{"compound": "Al3InP4", "space_group": "P-43m, no. 215", "system": "-0.5% [001] uniaxial strain", "method": "PBE+D3(BJ)", "remark": "without LO-TO splitting", "highest phonon wavenumber at q = 0 (without LO–TO splitting) [1/cm]": 438}
{"compound": "HfSi3N4", "space_group": "P4/mmm", "method": "SevenNet-l3i5 (machine-learned potential)", "remark": "doubtful: it relaxed to a cell whose proportions differ from the given one's by over 8%; without LO-TO splitting", "highest phonon wavenumber at q = 0 (without LO–TO splitting) [1/cm]": 993}
{"compound": "In3AlNSb3", "space_group": "Pmm2, no. 25", "method": "PET-OMAD-S (machine-learned potential)", "remark": "without LO-TO splitting", "highest phonon wavenumber at q = 0 (without LO–TO splitting) [1/cm]": 350}
{"compound": "Cu2PbO2", "space_group": "C2/c, no. 15", "system": "[100], [010] shear strain component = +6.75%", "method": "DFT-LDA", "m_e* [mₑ]": 0.38}
{"compound": "GaAlBi2", "space_group": "P3m1, no. 156", "system": "with the lattice vectors of GaAlSb2", "method": "GGA-PBE", "average nearest-neighbor distance [angstrom]": 2.692, "average of the 4 shortest interatomic distances from the Bi site [angstrom]": 2.695}
{"compound": "Hf8N5", "space_group": "P-4m2", "method": "PET-OMat-S (machine-learned potential)", "Voigt–Reuss–Hill shear modulus [GPa]": 96.35, "VRH-averaged elastic modulus E [GPa]": 248.3, "elastic constant C11 [GPa]": 361.4, "elastic constant C12 [GPa]": 135.5, "elastic constant C13 [GPa]": 119.6, "elastic constant C33 [GPa]": 298.6}
{"compound": "Sc5Ni4Ge2Si4", "space_group": "Immm, no. 71", "method": "GGA-PBE", "highest spin moment of any atom [μB]": 0.000}
{"compound": "ZrPbGeSiO8", "space_group": "P2", "method": "mBJ", "m_e* [mₑ]": 0.49}
{"compound": "Sc2MgTl", "space_group": "Fm-3m, no. 225", "method": "GGA-PBE", "frequency of the lowest Γ-point optical mode (negative values denote imaginary frequencies) [1/cm]": 124.1}
{"compound": "Mg4Sn2SiGeO12", "space_group": "R3, no. 146", "method": "GGA-PBE", "E_f [eV/atom]": -2.2}
{"compound": "ilmenite-type MgSnO3", "system": "-0.75% [0001] uniaxial strain", "method": "SevenNet-0 (machine-learned potential)", "mean atomic volume [A^3/atom]": 12}
{"compound": "Ca3PI3", "space_group": "Pm-3m, no. 221", "method": "DFT-LDA", "m_e* [mₑ]": 0.37}
{"compound": "CoMnAs2", "space_group": "Pmn2_1, no. 31", "system": "at p = 4 GPa", "method": "LAK", "total magnetic moment per atom [μ_B/atom]": 1.0}
{"compound": "SrBi2TiO6", "space_group": "P4/mmm", "method": "WC", "DOS near E_F (about ±0.2 eV) [states/eV per atom]": 0.602, "electron spin polarization in an energy window around E_F [%]": 74.69, "highest spin moment of any atom [μB]": 1.903}
{"compound": "Cu2CdSnO4", "space_group": "P-3m1", "system": "at 15 GPa", "method": "GGA-PBEsol", "mean atomic volume [A^3/atom]": 13}
{"compound": "SnSb2Te4", "system": "sheet, +1.5% biaxial strain in its plane", "method": "revPBE+D3", "electron affinity [eV]": 4.2}
{"compound": "CuAu-ordered AlInAs2", "space_group": "P-4m2", "system": "+0.8% uniaxial strain along [110]", "method": "GGA-PBEsol", "mean transverse strain ε_trans [%]": -0.278}
{"compound": "FeAg7As4", "space_group": "C2/c, no. 15", "method": "GGA-PBE", "unit-cell edge length a [angstrom]": 13.90, "lattice parameter b [angstrom]": 6.222, "c-axis lattice parameter [angstrom]": 12.45, "cell angle beta (conventional cell) [degrees]": 116.6}
{"compound": "CaFe2Se4", "space_group": "I4_1/amd, no. 141", "method": "MACE-MPA-0 (machine-learned potential)", "remark": "doubtful: it relaxed to a cell whose proportions differ from the given one's by over 8%", "E_f [eV/atom]": -0.5}
{"compound": "PbSi3C4", "space_group": "Amm2", "system": "Amm2 order", "method": "PBE+D3", "theoretical E_g [eV]": 0.6}
{"compound": "MgTiCl3", "space_group": "Cmcm, no. 63", "method": "GGA-PBE", "highest spin moment of any atom [μB]": 2.097}
{"compound": "NiTe", "system": "2D sheet, isotropic in-plane strain of +2.4%", "method": "GGA-PBE", "theoretical E_g [eV]": 0.0}
{"compound": "CdMnTe2", "space_group": "Cm, no. 8", "system": "+1.5% (001) biaxial strain", "method": "GGA-PBEsol", "mean atomic volume [A^3/atom]": 32}
{"compound": "Ga3N2Sb", "space_group": "P3m1, no. 156", "method": "GGA-PBEsol", "mass density [g cm⁻³]": 6.313, "average nearest-neighbor distance [angstrom]": 2.170, "unit-cell edge length a [angstrom]": 3.166, "c-axis lattice parameter [angstrom]": 21.75, "average of the 4 shortest interatomic distances from the Sb site [angstrom]": 3.077}